DFT results

HfSi (Fm-3m); DFT-PBEsol; electron-phonon coupling constant λ: 0.243; electrons' mean free path at 300 K: 10.85 nm
AlInPd2 (Fm-3m); DFT-PBEsol (remark: doubtful: two programs disagree under PBEsol); electron-phonon coupling constant λ: 0.622
HfTaGe (Fmmm); DFT (r2SCAN); electron-phonon coupling constant λ: 0.403; electrons' mean free path at 300 K: 4.949 nm
N6NbTa5 (Imm2); DFT (r2SCAN); electron-phonon coupling constant λ: 0.117; electrons' mean free path at 300 K: 32.82 nm